Simulation summary

Crystal	Case	Method	Remark	Infrared intensity lost (per cell, as that of one line of the same height) [km/mol]
(101) surface of α-cristobalite SiO₂ with 4.9 Q³ silanols/nm²	loss peak (mostly the O-H stretch of weakly hydrogen-bonded OH bonded to Si; the lower in wavenumber of 2 such) in the infrared difference spectrum (after less before, reacting groups only, field normal to the surface, 20 cm-1 line width) of the step O-H* + Hf(OMe)4 → O-Hf(OMe)3* + MeOH, 1.6 nm² supercell	r2SCAN+rVV10	not checked against measurements; the product may have lower forms	51